CaNi4Ga8 (I4/mmm) / r2SCAN meta-GGA / average volume of calcium atoms by Bader partitioning: 12.5 Å3 / average volume of nickel atoms by Bader partitioning: 13.3 Å3 / average volume of gallium atoms by Bader partitioning: 14.9 Å3
Ba2(C3O3N3)(OCN) (P-1) / r2SCAN meta-GGA / average volume of barium atoms by Bader partitioning: 24.8 Å3 / average volume of carbon atoms by Bader partitioning: 4.7 Å3 / average volume of oxygen atoms by Bader partitioning: 15.5 Å3 / average volume of nitrogen atoms by Bader partitioning: 15.5 Å3
colemanite (CaB3O4(OH)3·H2O) / r2SCAN meta-GGA / average volume of calcium atoms by Bader partitioning: 11.9 Å3 / average volume of hydrogen atoms by Bader partitioning: 1.7 Å3 / average volume of boron atoms by Bader partitioning: 1.3 Å3 / average volume of oxygen atoms by Bader partitioning: 14.3 Å3
K3U4O12 (R-3m) / r2SCAN+U / average volume of potassium atoms by Bader partitioning: 17.9 Å3 / average volume of uranium atoms by Bader partitioning: 15.3 Å3 / average volume of oxygen atoms by Bader partitioning: 15.8 Å3
RaTe2 (I4/mcm) / r2SCAN+rVV10 / average volume of radium atoms by Bader partitioning: 33.1 Å3 / average volume of tellurium atoms by Bader partitioning: 45.4 Å3
Sr2Mn(BO3)2 (R-3m) / r2SCAN+U / average volume of strontium atoms by Bader partitioning: 16.4 Å3 / average volume of manganese atoms by Bader partitioning: 9.7 Å3 / average volume of boron atoms by Bader partitioning: 1.6 Å3 / average volume of oxygen atoms by Bader partitioning: 14.2 Å3
Mn3Pd12Te (P4/mmm) / r2SCAN meta-GGA / average volume of manganese atoms by Bader partitioning: 10.9 Å3 / average volume of palladium atoms by Bader partitioning: 16.1 Å3 / average volume of tellurium atoms by Bader partitioning: 18.6 Å3
GeAsSe (Pnna) / r2SCAN+rVV10 / average volume of germanium atoms by Bader partitioning: 17.3 Å3 / average volume of arsenic atoms by Bader partitioning: 26.9 Å3 / average volume of selenium atoms by Bader partitioning: 32.9 Å3
NiRhZn4 (C2/m) / r2SCAN meta-GGA / average volume of nickel atoms by Bader partitioning: 12.8 Å3 / average volume of rhodium atoms by Bader partitioning: 17.1 Å3 / average volume of zinc atoms by Bader partitioning: 11.9 Å3
C16H19CrS2 (P-1) / r2SCAN+rVV10 / average volume of chromium atoms by Bader partitioning: 10.4 Å3 / average volume of carbon atoms by Bader partitioning: 10.0 Å3 / average volume of hydrogen atoms by Bader partitioning: 6.6 Å3 / average volume of sulfur atoms by Bader partitioning: 26.4 Å3
BiFe(AsO4)2 (I-4m2) / r2SCAN+U / average volume of bismuth atoms by Bader partitioning: 15.0 Å3 / average volume of iron atoms by Bader partitioning: 8.5 Å3 / average volume of arsenic atoms by Bader partitioning: 7.9 Å3 / average volume of oxygen atoms by Bader partitioning: 14.1 Å3
MnTi(SO4)3 (R3c) / r2SCAN+U / average volume of manganese atoms by Bader partitioning: 10.2 Å3 / average volume of titanium atoms by Bader partitioning: 6.9 Å3 / average volume of sulfur atoms by Bader partitioning: 3.4 Å3 / average volume of oxygen atoms by Bader partitioning: 15.9 Å3
Sc2Pd2Si3 (Cmcm) / r2SCAN meta-GGA / average volume of scandium atoms by Bader partitioning: 11.3 Å3 / average volume of palladium atoms by Bader partitioning: 18.9 Å3 / average volume of silicon atoms by Bader partitioning: 18.1 Å3
Pd8SiP2 (C2/m) / r2SCAN meta-GGA / average volume of palladium atoms by Bader partitioning: 15.3 Å3 / average volume of silicon atoms by Bader partitioning: 11.0 Å3 / average volume of phosphorus atoms by Bader partitioning: 12.5 Å3
CHKN4O (P21/c) / r2SCAN+rVV10 / average volume of potassium atoms by Bader partitioning: 20.1 Å3 / average volume of carbon atoms by Bader partitioning: 4.6 Å3 / average volume of oxygen atoms by Bader partitioning: 18.3 Å3 / average volume of nitrogen atoms by Bader partitioning: 13.2 Å3 / average volume of hydrogen atoms by Bader partitioning: 2.1 Å3
BaB2C2 (I4/mcm) / r2SCAN meta-GGA / average volume of barium atoms by Bader partitioning: 24.4 Å3 / average volume of boron atoms by Bader partitioning: 3.7 Å3 / average volume of carbon atoms by Bader partitioning: 17.4 Å3